Compound; Symmetry; System; Theory; Result
(100)-oriented Tb2Ni2Sn surface; P4/mbm; 3.6 Å film; PBEsol+DMFT; "highest long-lived on-site d-electron moment in the paramagnetic (PM) phase 0.036 μ_B; largest unscreened (instantaneous) d-shell local moment 0.997 μ_B; mass enhancement factor 1.071"
(10-10)-oriented Mn2Rh3Sb surface; P-3m1; 7.5 Å film; PBEsol+DMFT; "highest long-lived on-site d-electron moment in the paramagnetic (PM) phase 4.150 μ_B; largest unscreened (instantaneous) d-shell local moment 4.221 μ_B"
(110)-oriented InNiSb surface; F-43m; 10.9 Å film; PBEsol+DMFT; "highest long-lived on-site d-electron moment in the paramagnetic (PM) phase 0.072 μ_B; largest unscreened (instantaneous) d-shell local moment 0.959 μ_B; mass enhancement factor 1.177"
SrB2NbO6; R-3; neutral V_B, 30-atom cell; PBEsol+DMFT; "highest long-lived on-site d-electron moment in the paramagnetic (PM) phase 0.022 μ_B; largest unscreened (instantaneous) d-shell local moment 1.380 μ_B"
Fe5Co3; R-3m; -; PBEsol+DMFT; "highest long-lived on-site d-electron moment in the paramagnetic (PM) phase 2.330 μ_B; largest unscreened (instantaneous) d-shell local moment 2.630 μ_B"
Hf2VS4Se2; C2/m; -; PBEsol+DMFT; "highest long-lived on-site d-electron moment in the paramagnetic (PM) phase 1.152 μ_B; largest unscreened (instantaneous) d-shell local moment 1.935 μ_B; mass enhancement factor 2.378"
Co7P4; P-6m2; neutral Co vacancy (12-fold site), 33-atom cell; PBEsol+DMFT; "highest long-lived on-site d-electron moment in the paramagnetic (PM) phase 0.415 μ_B; largest unscreened (instantaneous) d-shell local moment 1.471 μ_B"
MnPd5S; P4/mmm; -; PBEsol+DMFT; "highest long-lived on-site d-electron moment in the paramagnetic (PM) phase 4.310 μ_B; largest unscreened (instantaneous) d-shell local moment 4.367 μ_B"
RhPtAl2; Cmmm; -; PBEsol+DMFT; "highest long-lived on-site d-electron moment in the paramagnetic (PM) phase 0.052 μ_B; largest unscreened (instantaneous) d-shell local moment 1.114 μ_B"
dinickel germanide; P6_3/mmc; -; PBEsol+DMFT; "highest long-lived on-site d-electron moment in the paramagnetic (PM) phase 0.080 μ_B; largest unscreened (instantaneous) d-shell local moment 0.994 μ_B"
(001)-oriented MnFe3Ni2 surface; C2/m; 10.4 Å film; PBEsol+DMFT; "highest long-lived on-site d-electron moment in the paramagnetic (PM) phase 3.684 μ_B; largest unscreened (instantaneous) d-shell local moment 3.808 μ_B"
IrRh2Al4; Cmmm; -; PBEsol+DMFT; "highest long-lived on-site d-electron moment in the paramagnetic (PM) phase 0.024 μ_B; largest unscreened (instantaneous) d-shell local moment 1.114 μ_B; mass enhancement factor 1.035"